Calculations on the B–Ga complex (B(Mg)–Ga(Mg)) in MgO (magnesium monoxide) (most stable geometry for each charge state) with HSE06 (remark: not checked against measurements) yield a formation energy relative to the unstrained crystal at -1.5% hydrostatic volume strain, defect charge 0 of 220 meV, a formation energy relative to the unstrained crystal at +1.5% hydrostatic volume strain, defect charge 0 of -221 meV, a change in defect formation energy at -2% biaxial strain in the (001) plane, most favorable orientation, charge state 0 of 227 meV, a change in defect formation energy at +2% biaxial strain in the (001) plane, most favorable orientation, charge state 0 of -504 meV, a strain-induced shift in formation energy for the lowest-energy defect orientation, uniaxial stress along [110], -1% strain, q = 0 of -37 meV and a strain-induced shift in formation energy for the lowest-energy defect orientation, uniaxial stress along [110], +1% strain, q = 0 of -145 meV. With HSE06, we obtain for the Y–vacancy complex (Y(Al)–V(O)) in alpha-aluminum(III) oxide (most stable geometry for each charge state) (remark: the supercell may bias an open shell's anisotropy; not checked against measurements) a formation energy change ΔE_form at the VBM for defect charge +1 and a -1.5% hydrostatic change in cell volume of 229 meV, a formation energy change ΔE_form at the VBM for defect charge +1 and a +1.5% hydrostatic change in cell volume of -231 meV, a formation energy at -2% (001) biaxial strain relative to the unstrained crystal, charge state +1, Fermi level at the valence band maximum of 687 meV, a formation energy at +2% (001) biaxial strain relative to the unstrained crystal, charge state +1, Fermi level at the valence band maximum of -520 meV, a change in defect formation energy at -1% strain under uniaxial stress along [100] for charge state +1, most favorable orientation, Fermi level at the VBM of 102 meV and a change in defect formation energy at +1% strain under uniaxial stress along [100] for charge state +1, most favorable orientation, Fermi level at the VBM of -106 meV. With HSE06, we obtain for a substitutional Rh atom in Ge (germanium) (most stable geometry for each charge state) (remark: the spin is unsure) a formation energy change ΔE_form at the VBM for defect charge -1 and a -1.5% hydrostatic change in cell volume of -38 meV, a formation energy change ΔE_form at the VBM for defect charge -1 and a +1.5% hydrostatic change in cell volume of 34 meV, a strain-induced change in formation energy of the defect in charge state -1 with the Fermi level at the valence band maximum, most favourable orientation, (001) biaxial strain of -2% of -382 meV, a strain-induced change in formation energy of the defect in charge state -1 with the Fermi level at the valence band maximum, most favourable orientation, (001) biaxial strain of +2% of -271 meV, a change in defect formation energy at -1% strain under uniaxial stress along [110] for charge state -1, most favorable orientation, Fermi level at the VBM of -136 meV and a change in defect formation energy at +1% strain under uniaxial stress along [110] for charge state -1, most favorable orientation, Fermi level at the VBM of -148 meV. With HSE06, we obtain for In on Hf's site next to interstitial H in monoclinic HfO2 (P21/c) (in its lowest form at each charge) (remark: the pair may not be bound; not checked against measurements) a formation energy change ΔE_form at the VBM for defect charge -2 and a -1.5% hydrostatic change in cell volume of 173 meV, a formation energy change ΔE_form at the VBM for defect charge -2 and a +1.5% hydrostatic change in cell volume of -132 meV, a formation energy at +2% (001) biaxial strain relative to the unstrained crystal, charge state -2, Fermi level at the valence band maximum of -335 meV, a ΔE^f (q = -2, EF = Ev, σ ∥ [100], ε = -1%) of 154 meV and a ΔE^f (q = -2, EF = Ev, σ ∥ [100], ε = +1%) of -148 meV. With HSE06, we obtain for a complex of antisite Si on the C sublattice and a substitutional vanadium impurity at the Si site in 4H-carborundum (most stable geometry for each charge state) (remark: not checked against measurements) a formation energy change ΔE_form at the VBM for defect charge -1 and a -1.5% hydrostatic change in cell volume of 400 meV, a formation energy change ΔE_form at the VBM for defect charge -1 and a +1.5% hydrostatic change in cell volume of -393 meV, a formation energy at -2% (001) biaxial strain relative to the unstrained crystal, charge state -1, Fermi level at the valence band maximum of 1093 meV, a formation energy at +2% (001) biaxial strain relative to the unstrained crystal, charge state -1, Fermi level at the valence band maximum of -1248 meV, a change in defect formation energy at -1% strain under uniaxial stress along [100] for charge state -1, most favorable orientation, Fermi level at the VBM of 158 meV and a change in defect formation energy at +1% strain under uniaxial stress along [100] for charge state -1, most favorable orientation, Fermi level at the VBM of -272 meV. Calculations on Hf on Al's site next to interstitial H in wurtzite AlN (P63mc) (in its lowest form at each charge) with HSE06 (remark: not checked against measurements) yield a formation energy change ΔE_form at the VBM for defect charge -1 and a -1.5% hydrostatic change in cell volume of 265 meV, a formation energy change ΔE_form at the VBM for defect charge -1 and a +1.5% hydrostatic change in cell volume of -259 meV, a formation energy at -2% (001) biaxial strain relative to the unstrained crystal, charge state -1, Fermi level at the valence band maximum of 583 meV, a change in defect formation energy at -1% strain under uniaxial stress along [100] for charge state -1, most favorable orientation, Fermi level at the VBM of 106 meV and a change in defect formation energy at +1% strain under uniaxial stress along [100] for charge state -1, most favorable orientation, Fermi level at the VBM of -122 meV. Calculations on C on Si's site next to Hf on Si's site in beta-Si3N4 (P63/m) (in its lowest form at each charge) with HSE06 (remark: the supercell may bias an open shell's anisotropy; not checked against measurements) yield a formation energy change ΔE_form at the VBM for defect charge -1 and a -1.5% hydrostatic change in cell volume of 144 meV, a formation energy change ΔE_form at the VBM for defect charge -1 and a +1.5% hydrostatic change in cell volume of -151 meV, a formation energy at -2% (001) biaxial strain relative to the unstrained crystal, charge state -1, Fermi level at the valence band maximum of 466 meV, a formation energy at +2% (001) biaxial strain relative to the unstrained crystal, charge state -1, Fermi level at the valence band maximum of -616 meV, a change in defect formation energy at -1% strain under uniaxial stress along [100] for charge state -1, most favorable orientation, Fermi level at the VBM of -63 meV and a change in defect formation energy at +1% strain under uniaxial stress along [100] for charge state -1, most favorable orientation, Fermi level at the VBM of -295 meV. Calculations on the Sn–vacancy complex (Sn(Ga)–V(Ga)) in GaN (gallium mononitride) (most stable geometry for each charge state) with HSE06 (remark: not checked against measurements) yield a formation energy relative to the unstrained crystal at -1.5% hydrostatic volume strain, defect charge 0 of 153 meV, a formation energy relative to the unstrained crystal at +1.5% hydrostatic volume strain, defect charge 0 of -164 meV, an E_form(ε_biax = -2%) − E_form(ε_biax = 0), (001) plane, q = 0 of 285 meV, an E_form(ε_biax = +2%) − E_form(ε_biax = 0), (001) plane, q = 0 of -420 meV, a strain-induced shift in formation energy for the lowest-energy defect orientation, uniaxial stress along [100], -1% strain, q = 0 of 50 meV and a strain-induced shift in formation energy for the lowest-energy defect orientation, uniaxial stress along [100], +1% strain, q = 0 of -70 meV. Calculations on the Zn–H complex (Zn(Ga)–H(i)) in GaAs (gallium monoarsenide) (most stable geometry for each charge state) with HSE06 yield a formation energy relative to the unstrained crystal at -1.5% hydrostatic volume strain, defect charge 0 of 71 meV, a formation energy relative to the unstrained crystal at +1.5% hydrostatic volume strain, defect charge 0 of -70 meV, a change in defect formation energy at +2% biaxial strain in the (001) plane, most favorable orientation, charge state 0 of -120 meV, a strain-induced shift in formation energy for the lowest-energy defect orientation, uniaxial stress along [110], -1% strain, q = 0 of 20 meV and a strain-induced shift in formation energy for the lowest-energy defect orientation, uniaxial stress along [110], +1% strain, q = 0 of -37 meV. With HSE06, we obtain for C on O's site next to Ti on Hf's site in HfZrO4 (Pc) (an ordered alloy, in its lowest form at each charge) (remark: not checked against measurements) a formation energy change ΔE_form at the VBM for defect charge +2 and a -1.5% hydrostatic change in cell volume of -6 meV, a formation energy change ΔE_form at the VBM for defect charge +2 and a +1.5% hydrostatic change in cell volume of -11 meV, a formation energy at -2% (001) biaxial strain relative to the unstrained crystal, charge state +2, Fermi level at the valence band maximum of -34 meV, a formation energy at +2% (001) biaxial strain relative to the unstrained crystal, charge state +2, Fermi level at the valence band maximum of -52 meV, a ΔE^f (q = +2, EF = Ev, σ ∥ [100], ε = -1%) of -11 meV and a ΔE^f (q = +2, EF = Ev, σ ∥ [100], ε = +1%) of 8 meV. With HSE06, we obtain for the Ga–Ta complex (Ga(Zr)–Ta(Zr)) in baddeleyite (zirconium(IV) oxide) (most stable geometry for each charge state) (remark: the supercell may bias an open shell's anisotropy; not checked against measurements) a formation energy change ΔE_form at the VBM for defect charge -1 and a -1.5% hydrostatic change in cell volume of -76 meV, a formation energy change ΔE_form at the VBM for defect charge -1 and a +1.5% hydrostatic change in cell volume of 95 meV, a formation energy at -2% (001) biaxial strain relative to the unstrained crystal, charge state -1, Fermi level at the valence band maximum of -313 meV, a formation energy at +2% (001) biaxial strain relative to the unstrained crystal, charge state -1, Fermi level at the valence band maximum of 273 meV, a ΔE^f (q = -1, EF = Ev, σ ∥ [100], ε = -1%) of 8 meV and a ΔE^f (q = -1, EF = Ev, σ ∥ [100], ε = +1%) of -2 meV. With HSE06, we obtain for the Cd–Zn complex (Cd(Ga)–Zn(Ga)) in GaP (gallium monophosphide) (most stable geometry for each charge state) (remark: not checked against measurements) a formation energy change ΔE_form at the VBM for defect charge -1 and a -1.5% hydrostatic change in cell volume of 72 meV, a formation energy change ΔE_form at the VBM for defect charge -1 and a +1.5% hydrostatic change in cell volume of -72 meV, a strain-induced change in formation energy of the defect in charge state -1 with the Fermi level at the valence band maximum, most favourable orientation, (001) biaxial strain of -2% of -72 meV, a strain-induced change in formation energy of the defect in charge state -1 with the Fermi level at the valence band maximum, most favourable orientation, (001) biaxial strain of +2% of -309 meV, a change in defect formation energy at -1% strain under uniaxial stress along [110] for charge state -1, most favorable orientation, Fermi level at the VBM of -94 meV and a change in defect formation energy at +1% strain under uniaxial stress along [110] for charge state -1, most favorable orientation, Fermi level at the VBM of -81 meV. Calculations on Zn on Ga's site next to a vacancy of O in β-Ga2O3 (C2/m) (in its lowest form at each charge) with HSE06 (remark: not checked against measurements) yield a formation energy change ΔE_form at the VBM for defect charge -1 and a -1.5% hydrostatic change in cell volume of -3 meV, a formation energy change ΔE_form at the VBM for defect charge -1 and a +1.5% hydrostatic change in cell volume of -10 meV, a formation energy at -2% (001) biaxial strain relative to the unstrained crystal, charge state -1, Fermi level at the valence band maximum of -117 meV, a formation energy at +2% (001) biaxial strain relative to the unstrained crystal, charge state -1, Fermi level at the valence band maximum of -49 meV, a ΔE^f (q = -1, EF = Ev, σ ∥ [100], ε = -1%) of 39 meV and a ΔE^f (q = -1, EF = Ev, σ ∥ [100], ε = +1%) of -48 meV. Calculations on B on Si's site next to P on Si's site in Si2N2O (Cmc21) (in its lowest form at each charge) with HSE06 (remark: the pair may not be bound; not checked against measurements) yield a formation energy change ΔE_form at the VBM for defect charge -2 and a -1.5% hydrostatic change in cell volume of 11 meV, a formation energy change ΔE_form at the VBM for defect charge -2 and a +1.5% hydrostatic change in cell volume of 12 meV, a formation energy at -2% (001) biaxial strain relative to the unstrained crystal, charge state -2, Fermi level at the valence band maximum of 185 meV, a formation energy at +2% (001) biaxial strain relative to the unstrained crystal, charge state -2, Fermi level at the valence band maximum of -31 meV, a ΔE^f (q = -2, EF = Ev, σ ∥ [100], ε = -1%) of -4 meV and a ΔE^f (q = -2, EF = Ev, σ ∥ [100], ε = +1%) of -2 meV. With HSE06, we obtain for the B–Se complex (B(Si)–Se(Si)) in Si (elemental silicon) (most stable geometry for each charge state) a formation energy change ΔE_form at the VBM for defect charge +1 and a -1.5% hydrostatic change in cell volume of -108 meV, a formation energy change ΔE_form at the VBM for defect charge +1 and a +1.5% hydrostatic change in cell volume of 97 meV, a strain-induced change in formation energy of the defect in charge state +1 with the Fermi level at the valence band maximum, most favourable orientation, (001) biaxial strain of -2% of -96 meV, a strain-induced change in formation energy of the defect in charge state +1 with the Fermi level at the valence band maximum, most favourable orientation, (001) biaxial strain of +2% of 312 meV, a change in defect formation energy at -1% strain under uniaxial stress along [110] for charge state +1, most favorable orientation, Fermi level at the VBM of 22 meV and a change in defect formation energy at +1% strain under uniaxial stress along [110] for charge state +1, most favorable orientation, Fermi level at the VBM of 64 meV. With HSE06, we obtain for a substitutional Pd impurity at the In site in InP (indium monophosphide) (most stable geometry for each charge state) (remark: the spin is unsure) a formation energy relative to the unstrained crystal at -1.5% hydrostatic volume strain, defect charge 0 of -80 meV, a formation energy relative to the unstrained crystal at +1.5% hydrostatic volume strain, defect charge 0 of 76 meV, a change in defect formation energy at -2% biaxial strain in the (001) plane, most favorable orientation, charge state 0 of -105 meV, a change in defect formation energy at +2% biaxial strain in the (001) plane, most favorable orientation, charge state 0 of 89 meV, a strain-induced shift in formation energy for the lowest-energy defect orientation, uniaxial stress along [110], -1% strain, q = 0 of -25 meV and a strain-induced shift in formation energy for the lowest-energy defect orientation, uniaxial stress along [110], +1% strain, q = 0 of 23 meV.